First-principles data

crystal	system	theory	result
diamond (111) face with all other surface sites capped by H atoms	reaction B(CH3)3(g) → B(CH3)2* + CH3* (dissociative adsorption) at two neighbouring top atoms (bare C and bare C), 0.88 nm² slab cell	r2SCAN+rVV10	QTAIM (Bader) charge of the reacting B atom at the transition state 1.86 e
otherwise adsorbate-free GaN(10$\bar{1}$0) surface	reaction H* + H* → H2(g) (recombinative desorption) at two bonded surface atoms (B-H and N-H), 1.32 nm² slab cell	r2SCAN+rVV10	QTAIM (Bader) charge of the reacting B atom at the transition state 2.23 e; QTAIM (Bader) charge of the reacting N atom at the transition state -1.81 e